Calculated properties

compound; space group; system; method; remark; formation enthalpy [eV]
orthorhombic perovskite NaOsO3; -; V_Os^{0} center, osmium chemical potential at its upper limit; DFT (r2SCAN); -; 3.61
monoclinic Sm3Si2O6Cl5; C2/m; V_Cl^{0} center, Cl-rich chemical potentials, position 8j, (x, y, z) = (0.11, 0.21, 0.42); DFT (r2SCAN); -; 4.74
rock-salt GeSe; -; V_Se^{0} center, selenium chemical potential at its upper limit; DFT (r2SCAN); Another defect let the crystal relax to a form that is 14 meV per atom lower, so the crystal is unstable at 0 K, and these numbers are for the undistorted form; 2.48
GdGaO3; Pnma; neutral O vacancy, site 4c at 0.47 0.25 0.6, O-rich; DFT (r2SCAN); -; 5.76
AgRuF7; P21/c; neutral F vacancy, site 4e at 0.03 0.62 0.73, F-rich; r2SCAN+rVV10; -; 1.87
triclinic Sr3Al4O9; P-1; V_O^{0} center, Wyckoff 2i, x = 0.03, y = 0.81, z = 0.37, oxygen-rich growth; DFT (r2SCAN); -; 6.36
orthorhombic La3NbO7; Cmcm; V_La^{0} center, Wyckoff position 8g (0.23, 0.3, 0.25), La-rich limit; DFT (r2SCAN); -; 12.05
tetragonal ordered ZnTe0.25Se0.5S0.25; I-42m; V_Te^{0} center, tellurium chemical potential at its upper limit; DFT (r2SCAN); -; 3.39
hexagonal YMgPd; P-62m; V_Pd^{0} center, Wyckoff position 1a at (0, 0, 0), Pd-rich limit; DFT (r2SCAN); -; 2.25
orthorhombic CaGa2O4; Pna21; V_Ca^{0} center, Wyckoff position 4a at (0.18, 0.49, 0.05), Ca-rich limit; DFT (r2SCAN); -; 10.11
Sr2Bi2O7; Imma; neutral O vacancy, site 8h at 0 0.09 0.27, O-rich; DFT (r2SCAN); -; 1.67
cubic Ba3Ta4O12; Im-3m; V_Ta^{0} center, tantalum chemical potential at its upper limit; DFT (r2SCAN); -; 2.26
orthorhombic BaErCuS3; Cmcm; V_Cu^{0} center, copper chemical potential at its upper limit; DFT (r2SCAN); -; 1.03
tetragonal Li2RhF6; P42/mnm; V_F^{0} center, F-rich chemical potentials, position 8j, (x, y, z) = (0.3, 0.3, 0.34); DFT (r2SCAN); -; 3.13
SrCaGe; Pnma; neutral Ge vacancy, Ge-rich; DFT (r2SCAN); -; 3.35
double perovskite Ba2InTaO6; -; V_O^{0} center, oxygen chemical potential at its upper limit; DFT (r2SCAN); -; 5.25
antiperovskite Y3InC; -; V_Y^{0} center, yttrium chemical potential at its upper limit; DFT (r2SCAN); -; 3.97
rhodonite (MnSiO3); P-1; neutral O vacancy, site 2i at 0.19 0.45 0.9, O-rich; r2SCAN+U; -; 5.46
trigonal Sc9Mg3O2; P-3m1; V_O^{0} center, oxygen chemical potential at its upper limit; DFT (r2SCAN); -; 6.75
rhombohedral Ti2AlN; R3m; V_Al^{0} center, aluminum chemical potential at its upper limit; DFT (r2SCAN); -; 3.19
CuAl2-type AgIn2; -; V_In^{0} center, indium chemical potential at its upper limit; DFT (r2SCAN); -; 0.73
211 MAX phase V2AlC; -; Vac_C^{0} center, carbon chemical potential at its upper limit; DFT (r2SCAN); -; 2.54
Ba5Al5Sn; P-6m2; neutral Al vacancy, site 2g at 0 0 0.33, Al-rich; DFT (r2SCAN); -; 1.09
orthorhombic Co3(BO3)2; Pnnm; V_B^{0} center, boron chemical potential at its upper limit; r2SCAN+U; -; 7.65
μ-Nb7Ni6; -; V_Ni^{0} center, nickel chemical potential at its upper limit; DFT (r2SCAN); -; 2.44
orthorhombic ordered TiGe0.5Si0.5; Amm2; V_Ge^{0} center, germanium chemical potential at its upper limit; DFT (r2SCAN); -; 2.47
ZrTe3; P21/m; neutral Te vacancy, site 2e at 0.07 0.25 0.83, Te-rich; r2SCAN+rVV10; -; 0.61
hexagonal Hf6CoGa2; P-62m; V_Co^{0} center, cobalt chemical potential at its upper limit; DFT (r2SCAN); -; 1.53
monoclinic Cs2SnSe2S; C2/m; V_S^{0} center, sulfur chemical potential at its upper limit; r2SCAN+rVV10; -; 1.92
BaPt4Ge12; Im-3; neutral Ge vacancy, Ge-rich; DFT (r2SCAN); -; 1.42
hexagonal Sc2AsSe; P63/mmc; V_Sc^{0} center, scandium chemical potential at its upper limit; DFT (r2SCAN); -; 2.46
rhombohedral ordered In1.5Ga0.5O3; R-3; V_In^{0} center, indium chemical potential at its upper limit; DFT (r2SCAN); -; 8.45